Simulation summary

r²SCAN+rVV10 run on C3H2AgN3O2 in P21/c finished: hole mass (along b) = 5.7 m_e, hole mass (along c) = 9.6 m_e
r²SCAN+U run on Ge2NiO6Zn in P21/c finished: hole mass (along c) = 1.5 m_e, hole mass (along b) = 13 m_e
r²SCAN+rVV10 run on MgHg2Cd2Te5 in I-4m2 finished: hole mass (in the ab plane) = 0.52 m_e, hole mass (along c) = 1.3 m_e
r²SCAN+U run on NiGa2GeO6 in C2/c finished: hole mass (along b) = 3.7 m_e, hole mass (at 15° from [10−1]) = 7.7 m_e, hole mass (at 17° from [101]) = 22 m_e
r²SCAN+U run on YCrSeO6 in P-31c finished: hole mass (in the ab plane) = 4.2 m_e, hole mass (along c) = 8.1 m_e
r²SCAN run on Ac3Al4LaO12 in R-3m finished: hole mass (in the ab plane) = 1.7 m_e, hole mass (along c) = 2.0 m_e
r²SCAN run on BiF5Sn in Cm finished: hole mass (at 2° from a) = 1.2 m_e, hole mass (along b) = 4.5 m_e, hole mass (at 2° from the normal to the ab plane) = 14 m_e
r²SCAN+U run on Li6Mn2O7 in P-1 finished: hole mass (at 13° from [1−1−1]) = 2.8 m_e, hole mass (at 9° from [01−1]) = 7.8 m_e, hole mass (at 16° from [110]) = 11 m_e
r²SCAN+rVV10 run on AgCl5LiY in C2/c finished: hole mass (at 22° from [101]) = 2.0 m_e, hole mass (at 5° from [10−1]) = 8.0 m_e, hole mass (along b) = 19 m_e
r²SCAN+rVV10 run on C16H12CoN8 in P-1 finished: hole mass (at 13° from [011]) = 1.6 m_e, hole mass (at 26° from [01−1]) = 3.6 m_e
r²SCAN+U run on Co15O28 in P-1 finished: hole mass (at 28° from a) = 25 m_e
r²SCAN run on BiLa2O6Rh in P21/c finished: hole mass (along b) = 2.5 m_e, hole mass (at 3° from the normal to the ab plane) = 3.0 m_e, hole mass (at 3° from a) = 4.0 m_e
r²SCAN+rVV10 run on KPaS3 in R-3 finished: hole mass (in the ab plane) = 1.5 m_e, hole mass (along c) = 14 m_e
r²SCAN+rVV10 run on Ba2HfTe4 in P21/m finished: hole mass (along b) = 0.32 m_e, hole mass (at 15° from [10−1]) = 2.4 m_e, hole mass (at 2° from [101]) = 4.3 m_e
r²SCAN+rVV10 run on BiS3Sb3Te3 in Cm finished: hole mass (along b) = 0.20 m_e, hole mass (at 22° from [101]) = 0.21 m_e, hole mass (at 30° from [10−1]) = 0.37 m_e
r²SCAN+U run on Li3Ni2Co2O8 in P-1 finished: hole mass (at 18° from [1−1−1]) = 0.79 m_e, hole mass (at 18° from [11−1]) = 2.1 m_e, hole mass (at 19° from [1−11]) = 2.6 m_e
r²SCAN+rVV10 run on vanadium pentoxide in Pnma finished: hole mass (along b) = 2.1 m_e, hole mass (along a) = 3.6 m_e, hole mass (along c) = 5.3 m_e
r²SCAN run on NaO4Os in I41/a finished: hole mass (in the ab plane) = 5.1 m_e
r²SCAN+rVV10 run on C6H9NO5S in P21 finished: hole mass (along b) = 7.8 m_e, hole mass (along a) = 12 m_e
r²SCAN+rVV10 run on Co2Cs2PdSe4 in Fmmm finished: hole mass (along b) = 2.4 m_e, hole mass (along a) = 6.5 m_e, hole mass (along c) = 28 m_e
r²SCAN run on Bi2K3O12V3 in C2/c finished: hole mass (at 4° from c) = 1.8 m_e, hole mass (at 4° from the normal to the bc plane) = 6.9 m_e, hole mass (along b) = 8.9 m_e
r²SCAN run on Ag3NbO4 in C2/c finished: hole mass (at 13° from the normal to the ab plane) = 1.0 m_e, hole mass (at 13° from a) = 2.0 m_e, hole mass (along b) = 8.9 m_e
r²SCAN+rVV10 run on C20H12ClO2PS in P-1 finished: hole mass (at 9° from [10−1]) = 12 m_e, hole mass (at 5° from [1−11]) = 49 m_e
r²SCAN+U run on CrF6LiNa2 in P21/c finished: hole mass (at 5° from the normal to the ab plane) = 8.5 m_e, hole mass (along b) = 13 m_e, hole mass (at 5° from a) = 15 m_e
r²SCAN+U+rVV10 run on BrITi in Pmn21 finished: hole mass (along b) = 4.3 m_e, hole mass (along a) = 4.5 m_e
r²SCAN run on BaGeO5Ru in C2/c finished: hole mass (at 4° from the normal to the bc plane) = 2.4 m_e, hole mass (along b) = 2.9 m_e, hole mass (at 4° from c) = 15 m_e
r²SCAN run on AlKO8Se2 in P-3 finished: hole mass (in the ab plane) = 4.1 m_e, hole mass (along c) = 3.1 m_e
r²SCAN+U+rVV10 run on Br8Fe2RbSn in P1 finished: hole mass (along [110]) = 3.9 m_e, hole mass (at 2° from [1−10]) = 5.0 m_e
r²SCAN run on Na4SSe in P4/mmm finished: hole mass (in the ab plane) = 2.1 m_e, hole mass (along c) = 5.1 m_e
r²SCAN run on AcO8Rb3V2 in P-3m1 finished: hole mass (in the ab plane) = 5.7 m_e, hole mass (along c) = 10 m_e
r²SCAN run on NaPF6·H2O in Pnna finished: hole mass (along b) = 9.8 m_e
r²SCAN+rVV10 run on Br6CsPa in R-3m finished: hole mass (in the ab plane) = 2.3 m_e, hole mass (along c) = 2.0 m_e